Simulation summary

HSE06 run on silicon, Zn–F complex (Zn_Si–F_i), charge +1, spin 1, about Cs symmetry, nucleus: Si with 4 Si at 2.34 to 2.36 Å, 5.76 Å from the atom with the most spin (remark: the ground state is unsure; not fully relaxed; sensitive to the k-mesh; the isotropic part lacks core polarization) finished: isotropic hyperfine constant a(²⁹Si) = -3.41 MHz, axial spin-dipolar term b of the ²⁹Si A-tensor (A∥ = a_iso + 2b) = -0.98 MHz